Calculated properties

At the HSE06 hybrid DFT level, the (110) Pt3 Ru1 Y4 surface in P4/mmm (d_slab = 9.7 Å) shows a calculated electronic band gap of 0.00 eV.

At the DFT (PBEsol) level, a (110) film of Sc2FePt (about 11 Å thick, with Cu for the outermost Fe) shows a calculated electronic band gap of 0.00 eV.

At the HSE12s level, the (100) As1 Fe2 N1 Sr1 surface in Cmcm (d_slab = 7.7 Å) shows a calculated electronic band gap of 0.00 eV.

At the HSE12s level, the (112̄0) Bi1 Hf1 Sb1 Zr1 surface in P3̄m1 (d_slab = 10.3 Å) shows a calculated electronic band gap of 0.00 eV.

According to HSE12s, S1 Se1 Zn2 in I4̄2d has a calculated electronic band gap of 2.94 eV.

At the HSE06 hybrid DFT level, the (101̄0) Mo4 Nb3 W2 surface in P3̄m1 (d_slab = 3.9 Å) shows a calculated electronic band gap of 0.00 eV.

At the DFT (PBEsol) level, Ba2 O6 Ta1 Zr1 in Fm3̄m shows a calculated electronic band gap of 0.00 eV.

According to HSE06 hybrid DFT, the (110) Cr1 Mo2 W1 surface in P4mm (d_slab = 8.7 Å) has a calculated electronic band gap of 0.00 eV.

At the MS1 level, Co1 Ir5 in Pm shows a calculated electronic band gap of 0.00 eV.

At the HSE06 hybrid DFT level, the (112̄0) Ba2 Ni1 Zn1 surface in R3m (d_slab = 6.5 Å) shows a calculated electronic band gap of 0.00 eV.

At the HSE06 hybrid DFT level, the (010) Se1 Sn1 Te1 surface in Pnma (d_slab = 4.0 Å) shows a calculated electronic band gap of 0.00 eV.

According to DFT (PBEsol), the (100) Ag1 Au1 In1 surface in I4mm (d_slab = 10.7 Å) has a calculated electronic band gap of 0.00 eV.

At the optB88-vdW level, Ga1 Hg1 I1 Te1 in P3m1 shows a calculated electronic band gap of 0.87 eV.

At the HSEsol level, a sheet of ScOBr in Pmmn (3 layers) shows a calculated electronic band gap of 4.73 eV.

At the HSE06 hybrid DFT level, the (110) surface of Ti3Ru in Fm-3m (6.6 Å film) shows a calculated electronic band gap of 0.00 eV.

According to BLYP, Ag4Al3 in I4/mmm has a calculated electronic band gap of 0.00 eV.

According to HSE12, the (101̄0) Au1 Si1 Y1 surface in P6̄2m (d_slab = 12.0 Å) has a calculated electronic band gap of 0.00 eV.

At the HSE03 level, the (110) Ga1 O4 V1 surface in Cmcm (d_slab = 13.8 Å) shows a calculated electronic band gap of 1.47 eV.

At the PBEsol+SOC level, the (110) surface plane of brannerite (UTi₂O₆) (d_slab = 6.8 Å) (remark: doubtful: the gap is so narrow that the bands may be crossed or inverted) shows a calculated electronic band gap of 0.06 eV.

At the HSE06 hybrid DFT level, the (010) Be1 S2 Zn1 surface in Cm (d_slab = 5.4 Å) shows a calculated electronic band gap of 3.48 eV.

At the HSE06 hybrid DFT level, Ir3 Rh5 in P4/mmm shows a calculated electronic band gap of 0.00 eV.

According to EV93, the (112̄0) Al4 As1 Sb3 surface in P3m1 (d_slab = 10.6 Å) has a calculated electronic band gap of 1.31 eV.

According to DFT-LDA, Al3 Sc5 in P4/mmm has a calculated electronic band gap of 0.00 eV.

According to HISS, the (112̄0) La2 Lu1 O6 Sc1 surface in P6̄m2 (d_slab = 5.6 Å) has a calculated electronic band gap of 4.44 eV.

According to HSEsol, As1 Ti1 Zr1 in I4/mmm has a calculated electronic band gap of 0.00 eV.

According to SOGGA, the (001) Ag8 Pt1 surface in I4/mmm (d_slab = 8.0 Å) has a calculated electronic band gap of 0.00 eV.

According to HSE06 hybrid DFT, Al1 C2 Hf4 Se1 in P6̄m2 has a calculated electronic band gap of 0.00 eV.

At the HISS level, the (010) B1 Cu1 S1 Se1 surface in Cc (d_slab = 14.4 Å) shows a calculated electronic band gap of 2.71 eV.

At the HSE06 hybrid DFT level, the (101̄0) Al3 Cu1 Ge2 Y3 surface in P6̄2m (d_slab = 6.0 Å) shows a calculated electronic band gap of 0.00 eV.

At the r2SCAN meta-GGA level, the (112̄0) Ac2 S2 Te1 surface in P3̄m1 (d_slab = 4.8 Å) shows a calculated electronic band gap of 2.45 eV.

According to HSE06 hybrid DFT, a (110) thin film of Au1 Bi1 (approximately 10 Å thick, with Ag on the outermost Au sites) has a calculated electronic band gap of 0.00 eV.

At the HSE06 hybrid DFT level, the (100) Bi2 Hg1 Sn2 surface in P4/mbm (d_slab = 8.6 Å) shows a calculated electronic band gap of 0.00 eV.